Task: estimate the PBEsol result for LaH(CN2) (space group P21/m).
Answer: density ρ 4.70 g/cm³

Task: estimate the r2SCAN+rVV10 result for MoTeSe (space group P3m1, #156).
Answer: density ρ 7.28 g/cm³, decomposition energy (negative if stable) 28 meV/atom and atomization energy per atom 4.24 eV per atom

Task: estimate the r2SCAN result for BaSrCuHgO4 (space group P4mm).
Answer: density ρ 6.60 g/cm³, decomposition energy (negative if stable) 25 meV/atom and atomization energy per atom 4.28 eV per atom

Task: estimate the r2SCAN result for BaMgZnAs2 (space group P42/mmc, #131).
Answer: density ρ 5.15 g/cm³, decomposition energy (negative if stable) 16 meV/atom and atomization energy per atom 3.17 eV per atom

Task: estimate the r2SCAN+U result for orthorhombic CrVO4 (space group Cmcm, #63).
Answer: density ρ 4.01 g/cm³ and decomposition energy (negative if stable) -6 meV/atom

Task: estimate the r2SCAN result for Sc3Cu4Ge4 (space group Immm, #71).
Answer: density ρ 6.52 g/cm³, decomposition energy (negative if stable) -35 meV/atom, atomization energy per atom 4.54 eV per atom and electronic density of states at the Fermi level N(E_F) 0.20 per eV per atom

Task: estimate the r2SCAN result for KCuF4 (space group Cmc21, #36).
Answer: density ρ 3.56 g/cm³, decomposition energy (negative if stable) 17 meV/atom and atomization energy per atom 3.56 eV per atom

Task: estimate the r2SCAN+U result for NaCrCl3 (space group Cc, #9).
Answer: density ρ 2.64 g/cm³ and decomposition energy (negative if stable) 30 meV/atom

Q: What does r2SCAN give for Ba6V2O11 (space group Pm, #6)?
A: The density ρ is 5.74 g/cm³, the decomposition energy (negative if stable) is 150 meV/atom and the atomization energy per atom is 5.65 eV per atom.

Q: What does PBE give for Zr2Be3Si (space group P63/mmc, #194)?
A: The density ρ is 4.82 g/cm³, the decomposition energy (negative if stable) is 180 meV/atom, the atomization energy per atom is 5.02 eV per atom and the electronic density of states at the Fermi level N(E_F) is 0.60 per eV per atom.

Q: What does r2SCAN give for Li2Hg3O3 (space group Cm)?
A: The density ρ is 8.33 g/cm³, the decomposition energy (negative if stable) is 38 meV/atom and the atomization energy per atom is 2.62 eV per atom.

Task: estimate the r2SCAN result for EuGa2Te4 (space group Cccm).
Answer: density ρ 5.79 g/cm³, decomposition energy (negative if stable) -12 meV/atom and atomization energy per atom 3.28 eV per atom

Q: What does r2SCAN give for NaInO2 (space group R-3m, #166)?
A: The density ρ is 5.70 g/cm³, the decomposition energy (negative if stable) is -171 meV/atom and the atomization energy per atom is 4.17 eV per atom.

Q: What does r2SCAN give for Sr2Ag2NiO2Se2 (space group I4/mmm, #139)?
A: The density ρ is 6.52 g/cm³, the decomposition energy (negative if stable) is 22 meV/atom and the atomization energy per atom is 4.24 eV per atom.

Task: estimate the r2SCAN result for Ca2CoNiSi6 (space group Amm2).
Answer: density ρ 3.85 g/cm³, decomposition energy (negative if stable) 38 meV/atom, atomization energy per atom 4.61 eV per atom and electronic density of states at the Fermi level N(E_F) 0.27 per eV per atom

Task: estimate the r2SCAN+rVV10 result for Cs3FeCl5 (space group Cmcm, #63).
Answer: density ρ 3.83 g/cm³, decomposition energy (negative if stable) 43 meV/atom and atomization energy per atom 3.48 eV per atom

Task: estimate the r2SCAN+rVV10 result for Ba3GeSe (space group Cmcm, #63).
Answer: density ρ 4.67 g/cm³, atomization energy per atom 3.93 eV per atom and electronic density of states at the Fermi level N(E_F) 0.051 per eV per atom

Q: What does r2SCAN give for Mn3Pt (space group P-4m2, #115)?
A: The density ρ is 10.25 g/cm³, the atomization energy per atom is 4.31 eV per atom and the electronic density of states at the Fermi level N(E_F) is 0.59 per eV per atom.

Task: estimate the r2SCAN result for SrLa2Zn3Sn3 (space group P-6m2).
Answer: density ρ 6.25 g/cm³, decomposition energy (negative if stable) 30 meV/atom, atomization energy per atom 3.34 eV per atom and electronic density of states at the Fermi level N(E_F) 0.48 per eV per atom

Q: What does r2SCAN+U give for CsMnI3 (space group P63/mmc, #194)?
A: The density ρ is 4.53 g/cm³ and the decomposition energy (negative if stable) is -4 meV/atom.

Q: What does optB86b-vdW give for K2PtTe2 (space group Immm, #71)?
A: The density ρ is 5.50 g/cm³ and the decomposition energy (negative if stable) is -48 meV/atom.

Task: estimate the r2SCAN result for Rb3NaO (space group Pm-3m).
Answer: density ρ 2.46 g/cm³, decomposition energy (negative if stable) 207 meV/atom and atomization energy per atom 1.77 eV per atom

Task: estimate the r2SCAN+U result for Sr2MnTiO6 (space group Fm-3m, #225).
Answer: density ρ 5.44 g/cm³

Task: estimate the r2SCAN result for MnBe (space group P63/mmc, #194).
Answer: density ρ 4.93 g/cm³, decomposition energy (negative if stable) 128 meV/atom, atomization energy per atom 3.56 eV per atom and electronic density of states at the Fermi level N(E_F) 0.18 per eV per atom

Task: estimate the r2SCAN+rVV10 result for Nd3CNCl2 (space group Cm, #8).
Answer: density ρ 5.71 g/cm³

Q: What does r2SCAN give for Sr2CdSnS4 (space group Pm)?
A: The density ρ is 4.24 g/cm³, the decomposition energy (negative if stable) is 75 meV/atom and the atomization energy per atom is 3.94 eV per atom.

Task: estimate the PBE result for WS2 (space group P-3m1, #164).
Answer: density ρ 6.55 g/cm³, decomposition energy (negative if stable) 295 meV/atom, atomization energy per atom 5.37 eV per atom and electronic density of states at the Fermi level N(E_F) 0.39 per eV per atom
In the lab, WS2 (C7, P63/mmc) shows a density of 7.5 g/cm³. In the lab, WS2 (P63/mmc) shows a cohesive energy of 5.78 eV per atom.

Task: estimate the r2SCAN+U result for CuCrO2 (space group R-3m).
Answer: density ρ 5.62 g/cm³ and decomposition energy (negative if stable) -54 meV/atom

Task: estimate the PBE result for TaB3 (space group R-3m).
Answer: density ρ 9.86 g/cm³, decomposition energy (negative if stable) 12 meV/atom, atomization energy per atom 7.21 eV per atom and electronic density of states at the Fermi level N(E_F) 0.07 per eV per atom

Q: What does r2SCAN give for κ-Ga2O3 (space group Pna21)?
A: The density ρ is 6.13 g/cm³, the decomposition energy (negative if stable) is 16 meV/atom and the atomization energy per atom is 4.91 eV per atom.
Experimentally, Ga2O3 (C2/m) has a cohesive energy of 4.94 eV per atom (heats of formation). Experimentally, Ga2O3 (α, corundum, R-3c) has a density of 6.4666 g/cm³.

Task: estimate the r2SCAN+rVV10 result for ZrSiTe (space group P-3m1, #164).
Answer: density ρ 5.88 g/cm³, atomization energy per atom 5.21 eV per atom and electronic density of states at the Fermi level N(E_F) 0.24 per eV per atom
Measurements on ZrSiTe (tetragonal, P4/nmm) find a density of 6.309 g/cm³ (X-ray density from lattice parameters).

Q: What does r2SCAN give for LaAuPb (space group P63/mmc, #194)?
A: The density ρ is 10.82 g/cm³, the decomposition energy (negative if stable) is 101 meV/atom, the atomization energy per atom is 4.17 eV per atom and the electronic density of states at the Fermi level N(E_F) is 0.18 per eV per atom.